First-principles data

formula, system, method, remark, result
"In-Ga-Zn oxide (amorphous, 1:2:1 metal atomic ratio)", "Ga atom (bonded to 4 O; 3.99 Å from the defect) at an O vacancy holding one H (charge +1; as H on metal; the missing O was bonded to 1 In, 1 Ga and 1 Zn; nearest metals Zn at 2.0 Å, Ga at 2.0 Å, In at 2.9 Å, Ga at 3.1 Å and Ga at 3.2 Å)", HSE06 on r2SCAN geometries, such values missed their lab check; a learned potential made the glass, ⁷¹Ga NMR quadrupolar coupling parameter C_Q -11.4 MHz
amorphous Ga2O3, "Ga atom (neighbours O at 1.90, 1.94, 1.96, 1.96 and 1.98 Å; nearest metal Ga at 2.88 Å; 2.7 Å from the defect) at an O vacancy (charge +2; the missing O was bonded to 4 Ga; nearest metals Ga at 2.0 Å, Ga at 2.1 Å, Ga at 2.5 Å, Ga at 2.7 Å and Ga at 3.1 Å)", LAK on r2SCAN geometries, such values missed their lab check; a learned potential made the glass, ⁷¹Ga NMR quadrupolar coupling parameter C_Q 18.1 MHz; quadrupole asymmetry parameter η 0.03
"In-Ga-Zn oxide (amorphous, 5:1:6 metal atomic ratio)", "Ga atom (bonded to 4 O; 2.67 Å from the defect) at interstitial H (charge +1; as a hydroxyl; nearest metals Zn at 2.4 Å, Zn at 2.4 Å, In at 2.6 Å, Ga at 2.7 Å and In at 2.9 Å)", HSE06 on r2SCAN geometries, such values missed their lab check; a learned potential made the glass, ⁷¹Ga NMR quadrupolar coupling parameter C_Q 8.0 MHz
amorphous oxide of Ga and Zn in the atomic ratio 2:1, "Ga atom (bonded to 4 O; 3.44 Å from the defect) at an O vacancy with one H 3.4 Å away (charge +1; as H on metal; the missing O was bonded to 2 Ga and 1 Zn; the metals nearest to the vacant site are Ga at 1.7 Å, Ga at 2.0 Å, Zn at 2.1 Å, Ga at 3.3 Å and Zn at 3.4 Å)", HSE06 on r2SCAN geometries, such values missed their lab check; a learned potential made the glass, ⁷¹Ga NMR quadrupolar coupling parameter C_Q 15.6 MHz
"In-Ga-Zn oxide (amorphous, 2:3:1 metal atomic ratio)", "Ga atom (bonded to 4 O; 2.34 Å from the defect) at interstitial H (charge -1; as H on metal; nearest metals In at 1.8 Å, Zn at 1.9 Å, Ga at 2.3 Å, In at 2.6 Å and In at 3.5 Å)", LAK on r2SCAN geometries, such values missed their lab check; a learned potential made the glass; usually not the lowest form at this charge; includes a lasting rearrangement of the glass, ⁷¹Ga NMR quadrupolar coupling parameter C_Q 19.5 MHz
amorphous oxide of In and Ga in the atomic ratio 1:2, "Ga atom (bonded to 4 O at 1.81 to 1.87 Å), sample 7, generated by quenching, no defect introduced", r2SCAN with semicore states, such values missed their lab check; a learned potential made the glass, ⁷¹Ga NMR quadrupolar coupling parameter C_Q -16.6 MHz
"In-Ga-Zn oxide (amorphous, 2:1:2 metal atomic ratio)", "Ga atom (bonded to 4 O at 1.80 to 1.89 Å) (the 2nd highest in coupling of 3 such), sample 6, generated by quenching, no defect introduced", LAK on r2SCAN geometries, "such values missed their lab check; a learned potential made the glass; the sign means little, as η is near 1", ⁷¹Ga NMR quadrupolar coupling parameter C_Q 15.5 MHz
amorphous oxide of Ga and Zn in the atomic ratio 5:1, "Ga atom (bonded to 5 O at 1.87 to 2.03 Å), sample 4, generated by quenching, no defect introduced", LAK on r2SCAN geometries, such values missed their lab check; a learned potential made the glass, ⁷¹Ga NMR quadrupolar coupling parameter C_Q -21.3 MHz